Simulation summary

compound & symmetry & case & theory & remark & result \\
\hline
Ca$_{2}$SeS & #166 & conduction electrons & HSE06 + spin-orbit coupling & - & peak relaxation-time-normalized power factor at 300 K 10 ×10¹⁰ W/(m K² s); peak relaxation-time-normalized power factor at 600 K 29 ×10¹⁰ W/(m K² s); peak relaxation-time-normalized power factor at 900 K 53 ×10¹⁰ W/(m K² s) \\
GaAlSb$_{2}$ & #115 & conduction electrons & r2SCAN + spin-orbit coupling & The undoped crystal's own electrons and holes change the coefficient by 10 μV/K or more up to 10¹⁸ per cm³ at 900 K, and the second set's often at heavier doping and lower temperature too. Those values hang on the gap, and on giving electrons and holes the same relaxation time. r2SCAN usually makes a gap too narrow. HSE06 gives these bands a gap of 0.86 eV & thermopower S with 1e+18 carriers/cm³ at 300 K -309 uV/K; thermopower S with 1e+19 carriers/cm³ at 300 K -134 uV/K; thermopower S with 1e+20 carriers/cm³ at 300 K -50 uV/K \\